DFT results

Q: What does rev-vdW-DF2 give for the dissociation of adsorbed NH₃ into adsorbed NH₂ and H on (CH₃)₃CN-precovered Mo(321) (3.0 (CH₃)₃CN per nm²) (1.67 nm² cell) (remark: the layer has a lower arrangement that the search missed; counts from the reactant's rearranged layer; the top may be too high, as its layer is in a higher form than the reactant's; the search may have missed a lower arrangement of the layer)?
A: The d(N–H) at the transition state for the bond being cleaved is 1.34 angstrom, the absolute value of the transition-state imaginary frequency, frozen slab is 1293 1/cm, the net Bader charge on the adsorbate in the activated complex is -0.32 e and the ΔE_ZPE‡ for the forward reaction is -0.20 eV.